Simulation summary

the reaction Cu(iPr-amd)* + H* → Cu* + HiPr-amd* on Al-terminated θ-CuAl2(001) precovered with 16.4 H per nm², 1.83 nm² cell, HiPr-amd: N,N'-diisopropylacetamidine, iPr-amd: N,N'-diisopropylacetamidinate by RPBE//rev-vdW-DF2 (remark: the surface itself rearranges; the layer rearranges into a higher form than its reference, and a lower one may exist; the barrier may be too high, as the path starts above the reactants' lowest state; may include a further rebuilding of the surface; the barrier may be too low, as DFT didn't follow the whole path) => activation energy Ea (reference: reactants adsorbed separately) 2.26 eV
the gas-phase dissociation La(OEt)3⁻ → La(OEt)2⁻ + OEt by ωB97M-V//ωB97X-D3(BJ) (remark: not checked against measurements; a structure keeps a stray imaginary mode) => ΔE_diss(0 K) 4.36 eV
initially clean HfN(100) after adsorption of 9.8 F atoms per nm², reaction F(g) → F(surface), surface area of 0.81 nm² per cell by rev-vdW-DF2//r2SCAN+rVV10 (remark: not checked against measurements; a rebuilt layer, which a real surface needn't reach; r2SCAN+rVV10's magnetism here may be an artefact) => mean reaction energy between zero coverage and this coverage -6.06 eV
Ga-Zn-O in the amorphous phase (Ga:Zn at. ratio 5:1), O atom (bonded to 2 Ga and 1 Zn at 1.83 to 1.91 Å), pristine structure from quench run 3 by r2SCAN (remark: such values missed their lab check; a learned potential made the glass) => ¹⁷O NMR quadrupolar coupling parameter C_Q 4.51 MHz, electric field gradient asymmetry parameter 0.38
am-HfO2 with a surface OH concentration of 6.7 per nm², Cl atom (in Cl4Ta; bonded to Ta, and to Hf of the surface) of the adsorbed product of the step O-H* + TaCl5 → O-TaCl4* + HCl, at a coverage of 0.84/nm² by HSE06 ΔSCF on r2SCAN+rVV10 geometries (remark: not checked against measurements; one small patch, and a learned potential made the glass; the product may have lower forms) => ΔBE Cl 2p3/2 vs. gaseous TaCl5 reference averaged over 5 Cl atoms bonded to Ta -2.60 eV
alpha-PdCl2(110), reaction Pd(NMe2)* + Cl* → Pd vacancy + PdCl(NMe2)(g) at a top Pd atom (originally bonded to 4 Cl), surface area of 1.55 nm² per cell by RPBE//r2SCAN+rVV10 (remark: not checked against measurements; another spin state is close in energy) => desorption energy of the etching product 2.49 eV
reaction AlH3(N(CH3)3)* → AlH2(N(CH3)3)* + H* on Al-terminated Al3Ta(110) precovered with 5.7 I per nm², in-plane cell area 1.4 nm² by harmonic transition-state theory on RPBE//rev-vdW-DF2 (remark: the layer rearranges into a higher form than its reference, and a lower one may exist; an adsorbed state may be short-lived; may be too fast, as any rise to the separated fragments isn't counted) => log10 of the forward rate constant in s⁻¹ at 200 °C 9.5, log10 of the forward rate constant in s⁻¹ at 300 °C 10.2, log10 of the forward rate constant in s⁻¹ at 400 °C 10.6
NbAl3 (I4/mmm), D022 lattice held at a constant hydrostatic pressure of 4 GPa and strained in tension along [100], other stresses relaxed, stress and strain counted from the state at pressure by PBEsol => true stress at 13.8% elongation 23.5 GPa, true stress at 14.4% elongation 23.6 GPa
amorphous indium gallium zinc oxide with an atomic ratio of In:Ga:Zn = 2:3:1, In atom (bonded to 4 O; to 5 O without the defect; 2.21 Å from the defect) at an O vacancy (charge 0; the missing O was bonded to 3 In; nearest metals In at 1.4 Å, In at 2.1 Å, In at 2.2 Å, Ga at 3.1 Å and Zn at 3.3 Å) by r2SCAN (remark: not checked against measurements; a learned potential made the glass; with the core hole its sign may differ) => initial-state In 1s binding energy relative to the average for indium in the defect-free film 0.30 eV, defect-induced initial-state shift in the In 1s binding energy of the same atom 0.66 eV
Mo at the Σ9 (221)[1-10] symmetric tilt grain boundary in fcc Ir, substitutional solute on the Ir site, 4.51 atoms nm⁻² by PBEsol + Landauer transport (remark: the same calculation in r2SCAN missed its lab check on pure metals' clean boundaries; may not be converged) => change in specific resistance relative to the clean grain boundary 0.217 fΩ m², area-normalized resistance 0.827 fΩ m², electron reflection coefficient R (mean) 62.0 %, area-normalized Landauer conductance 0.7503 ×10¹⁵ S/m²
reaction Ni(dmap)* → Ni* + dmap* on Ni/Si-terminated NiSi(010) (axes b < a < c), dmap: 1-dimethylamino-2-propoxide by RPBE//rev-vdW-DF2 (remark: this method puts whole depositions too far uphill) => ΔEr (each adsorbed species calculated separately) 0.47 eV
water attack on Si(SiH3)3-H (a cluster analogue of silicon) with Si–H bond rupture in aqueous media, extra explicit H2O: 2, medium: pure water, mechanism: direct with no adduct by r2SCAN-D4/SMD//B3LYP-D4 (remark: this method missed its lab check; the change with temperature is unreliable) => log10 of the pseudo-first-order Eyring rate constant per bond in s⁻¹ at 80 °C in pure water -8.1, log10 of the pseudo-first-order Eyring rate constant per bond in s⁻¹ at 160 °C in pure water -5.8
the gas-phase ion-pair formation e⁻ + TiCl3(hmds) → TiCl3⁻ + hmds⁺ (rearranged) + e⁻, hmds: bis(trimethylsilyl)amido by B2GP-PLYP-D3(BJ)//ωB97X-D3(BJ) (remark: not checked against measurements) => thermochemical onset at 0 K 7.70 eV
3C-SiC, sulfur replacing carbon (SC), q = +1, 1 unpaired spin, defect density 1e20 cm⁻³, without phonon-carrier scattering by HSE06 (partly with r2SCAN force constants) + T-matrix and Boltzmann transport (remark: the same calculation in r2SCAN missed its lab check on dopants that give free carriers; the defect's scattering is probably a little low; leaves out scattering by the defect's spin or reorientation; may not be converged in the phonon mesh) => κph at 300 K for a 20 nm phonon-boundary scattering length 31.3 W/m-K, κph at 300 K for a 100 nm phonon-boundary scattering length 73.0 W/m-K, κph at 300 K for a 1000 nm phonon-boundary scattering length 148 W/m-K
Sc adatom on free-standing O-doped 1H-MoSe2 monolayer (one upper-face Se replaced by O) by rev-vdW-DF2 on r2SCAN+rVV10 geometries (remark: not checked against measurements) => penetration barrier through the sheet from the most stable site 2.76 eV
trigonal YOF, carbon replacing yttrium (CY) by DD-RSH-CAM (remark: the host's gap may be too wide; this method missed its lab check) => (4-/3-) charge transition level above the VBM 6.88 eV, (4-/3-) charge transition level below the CBM 1.64 eV
In-Zn-O in the amorphous phase (In:Zn at. ratio 2:1), O atom (bonded to 4 In; to 3 In without the defect; 2.30 Å from the defect) at an O vacancy (charge +2; the missing O was bonded to 3 In and 1 Zn; nearest metals In at 2.3 Å, In at 2.3 Å, In at 2.6 Å, Zn at 2.7 Å and In at 3.3 Å) by r2SCAN (remark: not checked against measurements; a learned potential made the glass; includes a lasting rearrangement of the glass; without the cell's charged background, about 0.2 eV higher per unit of positive charge; with the core hole its sign may differ) => initial-state O 1s binding energy relative to the average for oxygen in the defect-free film 0.55 eV, defect-induced initial-state shift in the O 1s binding energy of the same atom 0.54 eV
single O atom inserted into amorphous Ru46W28N26, in one cell, at the most stable site, with nearby atoms W 2.00, Ru 2.07, W 2.07, W 2.21 Å away, without zero-point energy by RPBE on rescaled r2SCAN geometries (remark: not checked against measurements; the glass itself settled at a site, which makes this unsure; a most stable site has a host atom moved to another place, and a lower one may have been missed; a learned potential made the glass) => ΔE_sol per atom from triplet O2(g) at the lowest-energy site -1.73 eV
glassy As2Se3, one CH4 molecule, at the transition state in the bottleneck of one simulation cell, centered 2.14 Å from the nearest atom of the unperturbed glass, shortest contact H···As 2.55 Å by r2SCAN+rVV10 (remark: a learned potential made the glass; one of the path's saddles is unconfirmed, so the barrier may be too low; a lower path may be missing) => net Bader charge on the molecule -0.05 e, maximum bond length in the molecule 1.092 Å, maximum displacement magnitude among the glass matrix atoms 1.04 Å, energy cost of deforming the glass 0.59 eV
HCHO* → HCO* + H* on Mo(110) precovered with 1.7 C6H6/nm², in-plane cell area 1.75 nm² by RPBE//rev-vdW-DF2 (remark: not checked against measurements) => ΔEr (each adsorbed species calculated separately) -0.42 eV
(Mg, Si) co-doped layered hexagonal AlN with 16.7% Mg and 16.7% Si on the cation sites, layers held flat, lattice-matched in plane to wurtzite (0001), biaxially strained by +1%, one SQS supercell (Al32Mg8Si8N48) by r2SCAN+rVV10 (remark: not checked against measurements) => a-axis lattice constant 3.147 Å, unit-cell parameter c 4.373 Å
fluorinated anatase TiO2(001), with 4.7 terminal F per nm², recoil ejection of F from the surface, kick along the outward normal to the F atom, which has 1 F-Ti bond to the surface and is outermost, 1.28 nm² cell at 0 K, one trajectory after a recoil of 7.188 eV by r2SCAN molecular dynamics => restoring force on the fluorine atom at t = 6.54 fs 3.76 eV/Å, restoring force on the fluorine atom at t = 14.17 fs 3.19 eV/Å, restoring force on the fluorine atom at t = 23.44 fs 2.20 eV/Å, restoring force on the fluorine atom at t = 32.68 fs 1.36 eV/Å, restoring force on the fluorine atom at t = 47.93 fs 0.66 eV/Å, restoring force on the fluorine atom at t = 62.62 fs 0.37 eV/Å
fragmentation of adsorbed COOH into CO and OH adspecies on Al-terminated NiAl(100) by harmonic transition-state theory on rev-vdW-DF2 (remark: this method missed its lab check on barriers) => log10 of the forward rate constant in s⁻¹ at 200 °C 6.9, log10 of the forward rate constant in s⁻¹ at 300 °C 8.0, log10 of the forward rate constant in s⁻¹ at 400 °C 8.8, log10 of the reverse rate coefficient in s⁻¹ per surface site at 300 °C, for unit coverages of the reacting species -3.9
aqueous conversion of [Nb(O2)3(H2O)2]⁻ (roughly dodecahedral, singlet, ligand bound by 6 O) to [Nb(HO2)(O2)2(OH)]⁻ (pentagonal pyramidal, singlet, ligand bound by 5 O, protonated at O), balanced by liquid water; ligand, in any protonation state: peroxide by LC-ωPBE-D3(BJ)/SMD//B3LYP-D4 with no outer waters (remark: not checked against measurements) => standard-state Gibbs free energy change (25 °C) 5.2 kJ mol⁻¹
outward diffusion of O at the Pd(111) surface, the most weakly bound atom of an adsorbed layer of 5.0 O atoms/nm² (3 per cell), with the others left on the surface, from its most stable site up to 2.15 Å deep to that on the surface by BEEF-vdW on rescaled rev-vdW-DF2 geometries (remark: not checked against measurements) => overall classical barrier height (ZPE excluded) 0.11 eV
amorphous indium gallium zinc oxide with an atomic ratio of In:Ga:Zn = 3:1:1, Zn atom (bonded to 4 O; 2.80 Å from the defect) at an O vacancy holding two H (charge +2; as one H on metal and a hydroxyl; the missing O was bonded to 2 In and 1 Ga; nearest metals Ga at 1.7 Å, In at 2.3 Å, In at 2.9 Å, In at 3.3 Å and Zn at 3.4 Å) by r2SCAN (remark: not checked against measurements; a learned potential made the glass; includes a lasting rearrangement of the glass; without the cell's charged background, about 0.2 eV higher per unit of positive charge; with the core hole its sign may differ) => initial-state Zn 1s binding energy relative to the average for zinc in the defect-free film -0.12 eV, defect-induced initial-state shift in the Zn 1s binding energy of the same atom 0.37 eV
gaseous ZnCl(O2CH), name: chloro(formato)zinc by G0W0@ωB97X-D3(BJ)//ωB97X-D3(BJ) (remark: not checked against measurements) => binding energy of the occupied level numbered 8 from the HOMO, degenerate sets counted once 16.5 eV, binding energy of the occupied level numbered 9 from the HOMO, degenerate sets counted once 17.3 eV, binding energy of the occupied level numbered 10 from the HOMO, degenerate sets counted once 18.6 eV, binding energy of the occupied level numbered 11 from the HOMO, degenerate sets counted once 18.7 eV, binding energy of the occupied level numbered 12 from the HOMO, degenerate sets counted once 18.9 eV, binding energy of the occupied level numbered 13 from the HOMO, degenerate sets counted once 21.2 eV
HfZrO4 (Pc), Sc on Hf's site, net spin 2 μB at charge +1 and 1 μB at charge 0 by DD-r2SCAN (remark: the same atoms are lower as another defect; the host also self-traps holes; from an extrapolated curve; such barriers missed their lab check, and real ones can be far lower) => classical hole capture barrier at charge 0 from the configuration coordinate diagram 0.02 eV, hole capture barrier from Marcus theory (initial charge state 0) 0.02 eV
MgZnO2 (Pmc21), bromine replacing oxygen (BrO), ordered alloy structure, 2a position with a local environment of 2 Mg and 2 Zn, site–neighbour distances averaging 1.98 Å by HSE06 (remark: a further charge may be stable; this method missed its lab check) => highest stable charge q 1 e, lowest stable charge state 0.00 e
a shorted capacitor of tetragonal (P4mm) PbZr0.5Ti0.5O3 (001) between Pd(001) electrodes, 17 cation planes thick, ending in PbO, ordered alloy, fcc Pd strained to fit the film, single domain by r2SCAN+rVV10 (remark: not checked against measurements) => lower principal misfit strain in the electrode fitted to the film (+ tensile, − compressive) 2.3 %, first principal strain ε1 of the electrode lattice-matched to the film (tension positive) 2.3 %
hexagonal La2O3 (P-3m1), germanium replacing lanthanum (GeLa), spin state with total moment 0 μB for defect charge -1 and 1 μB for defect charge -2 by r2SCAN (remark: one charge is never the lowest (negative U); this method missed its lab check) => (2-/-) charge transition level above the VBM 4.08 eV, (2-/-) charge transition level below the CBM 0.15 eV
Ni2Al3 (P-3m1), silicon replacing nickel (SiNi) by optB86b-vdW on r2SCAN geometries (remark: not checked against measurements) => heat of solution of silicon (references: bulk Si and bulk Ni) 1.78 eV